* tetragonal Rh2CuSi (P4/mmm): vdW-DF3-opt1 heat of formation -0.49 eV/atom
* rhombohedral MoRu4Co (R3), (0001)-plane biaxial strain: +1.6%: hybrid DFT (HSE06) density of states within about 0.2 eV of the Fermi energy 0.915 states/eV per atom, total energy per atom referenced to zero strain 11.73 meV atom⁻¹, half-trace of the in-plane stress tensor (compression negative) 8.684 GPa